r2SCAN run on In(OH)3 (#9) finished: density = 4.50 g/cm³; vs experimental value: In(OH)3 (dzhalindite, Im-3): density 4.34 g/cm³ (X-ray density from cell)
r2SCAN run on Na2ThAs2 (#164) finished: density = 5.39 g/cm³, energy above competing phases = -34 meV/atom, cohesive energy = 3.82 eV/atom
r2SCAN run on MgIrP (#62) finished: density = 9.26 g/cm³, cohesive energy = 4.77 eV/atom, states at Fermi level = 0.254 per eV per atom
r2SCAN run on Tb2Mg3Ni3 (#8) finished: density = 6.14 g/cm³, energy above competing phases = 64 meV/atom, states at Fermi level = 0.58 per eV per atom
r2SCAN run on Co2TaIn (#225) finished: density = 11.97 g/cm³, cohesive energy = 5.10 eV/atom, states at Fermi level = 0.194 per eV per atom
r2SCAN+rVV10 run on CaYCuI6 (#149) finished: density = 4.79 g/cm³, energy above competing phases = 67 meV/atom, cohesive energy = 3.47 eV/atom
PBE run on AlB2-type YB2 finished: density = 5.06 g/cm³, energy above competing phases = -3 meV/atom, cohesive energy = 6.14 eV/atom, states at Fermi level = 0.32 per eV per atom; vs experimental value: density 5.05 g/cm³ (AlB2 type, calculated from lattice parameters)
r2SCAN+rVV10 run on Sr3GaAlAs4 (C2) finished: density = 4.56 g/cm³, energy above competing phases = 1 meV/atom, cohesive energy = 3.88 eV/atom
r2SCAN+rVV10 run on HfNbSe (#129) finished: density = 9.70 g/cm³, energy above competing phases = 15 meV/atom, cohesive energy = 6.29 eV/atom, states at Fermi level = 0.56 per eV per atom
r2SCAN run on PdPt3Ga2Al2 (#4) finished: density = 12.55 g/cm³, energy above competing phases = 12 meV/atom, cohesive energy = 5.14 eV/atom, states at Fermi level = 0.22 per eV per atom
r2SCAN+rVV10 run on Tl2Si4O9 (#5) finished: density = 4.68 g/cm³, energy above competing phases = 40 meV/atom, cohesive energy = 5.89 eV/atom
r2SCAN+rVV10 run on NaThHf2Pd5 (P4/nmm) finished: density = 10.75 g/cm³, energy above competing phases = 106 meV/atom, cohesive energy = 5.41 eV/atom, states at Fermi level = 0.42 per eV per atom
r2SCAN run on olivine-type BeAl2O4 finished: density = 3.71 g/cm³, energy above competing phases = -16 meV/atom, cohesive energy = 6.42 eV/atom; vs experimental value: density 3.65 g/cm³ (orthorhombic, 298 K)
BEEF-vdW run on SrCa2Pd (#63) finished: density = 3.28 g/cm³, states at Fermi level = 0.51 per eV per atom
r2SCAN+rVV10 run on RbSrCl3 (Pm-3m) finished: density = 2.63 g/cm³, energy above competing phases = 96 meV/atom, cohesive energy = 3.94 eV/atom
r2SCAN run on CoPt4CuAl2 (#123) finished: density = 14.37 g/cm³, energy above competing phases = 22 meV/atom, cohesive energy = 5.51 eV/atom, states at Fermi level = 0.32 per eV per atom
r2SCAN run on Pd6B (#15) finished: density = 10.99 g/cm³, energy above competing phases = -7 meV/atom, cohesive energy = 4.60 eV/atom, states at Fermi level = 0.55 per eV per atom
r2SCAN+rVV10 run on Tl3ICl2 (#123) finished: density = 7.41 g/cm³, energy above competing phases = 20 meV/atom, cohesive energy = 2.89 eV/atom
r2SCAN+rVV10 run on TiAsTe (#71) finished: density = 6.91 g/cm³, energy above competing phases = -11 meV/atom, cohesive energy = 4.27 eV/atom, states at Fermi level = 0.11 per eV per atom
r2SCAN run on Mg4Ga3B6 (#47) finished: density = 3.69 g/cm³, energy above competing phases = 63 meV/atom, cohesive energy = 4.14 eV/atom, states at Fermi level = 0.25 per eV per atom
r2SCAN+rVV10 run on Pt5Au (C2/m) finished: density = 21.02 g/cm³, energy above competing phases = 27 meV/atom, cohesive energy = 5.71 eV/atom, states at Fermi level = 1.40 per eV per atom
r2SCAN run on Ag2ZrF6 (#31) finished: density = 5.37 g/cm³, energy above competing phases = 24 meV/atom, cohesive energy = 4.63 eV/atom
r2SCAN run on zircon (ZrSiO4) finished: density = 4.63 g/cm³, energy above competing phases = -40 meV/atom, cohesive energy = 7.04 eV/atom; vs experimental value: density 4670 kg/m³ (zircon)
r2SCAN run on SrRu2Si2 (#139) finished: density = 6.26 g/cm³, cohesive energy = 5.48 eV/atom, states at Fermi level = 0.359 per eV per atom